Q: What does PET-OMat-S+D3(BJ) (machine-learned potential) give for CuAg₂TeS₃Cl (Cm)?
A: The E_form is -0.26 eV/atom.

Q: What does DFT (PBEsol) give for Li₄H₃O₃Br (P2₁/m)?
A: The E_form is -1.67 eV/atom.

Task: estimate the DFT (PBEsol) result for Pt2SSe3 (Cm).
Answer: E_form -0.40 eV/atom

Q: What does DFT (PBEsol) give for ScHfRu₂ (P4/mmm) (remark: doubtful: it includes the strain energy of another functional's geometry)?
A: The E_form is -0.69 eV/atom.

Q: What does revPBE give for Al3GaSbAs3 (R3m)?
A: The E_form is -0.37 eV/atom.

Q: What does PET-MAD-S 1.6 (machine-learned potential) give for Ge₅Si (Imm2)?
A: The E_form is 0.00 eV/atom.

Q: What does DFT (PBEsol) give for MgZnSc2Al2O8 (Imm2)?
A: The E_form is -3.01 eV/atom.

Q: What does PET-OMat-S+D3(BJ) (machine-learned potential) give for an atomically thin sheet of 4H-tin(IV) sulfide (1L)?
A: The E_form is -0.47 eV/atom.

Q: What does r2SCAN+rVV10 give for Mo₃Al (Immm) (remark: doubtful: it includes the strain energy of another functional's geometry)?
A: The E_form is -0.10 eV/atom.

Q: What does r2SCAN+D4 give for Cd5Hg2ZnSe8 (Cm) (remark: doubtful: it includes the strain energy of another functional's geometry)?
A: The E_form is -0.61 eV/atom.

Q: What does PET-OMat-S+D3(BJ) (machine-learned potential) give for TeSe₁₁ (C2)?
A: The E_form is 0.00 eV/atom.

Q: What does MACE-MPA-0+D3(BJ) (machine-learned potential) give for Bi5SbSeTe8 (Cm)?
A: The E_form is -0.25 eV/atom.

Q: What does DFT (PBE) give for Pt₂Ge₃ (Pnma) (remark: doubtful: it includes the strain energy of another functional's geometry)?
A: The E_form is -0.40 eV/atom.

Task: estimate the DFT (PBE) result for TaNbN2 (P31m).
Answer: E_form -1.18 eV/atom

Task: estimate the r2SCAN meta-GGA result for BaSrTe₄O₁₂ (Amm2).
Answer: E_form -1.65 eV/atom

Q: What does DFT-LDA give for anatase-type zirconium oxide (remark: doubtful: it includes the strain energy of another functional's geometry)?
A: The E_form is -3.73 eV/atom.
As measured, ZrO2 (monoclinic, P21/c) has a formation enthalpy of -1100.6 kJ/mol (298 K).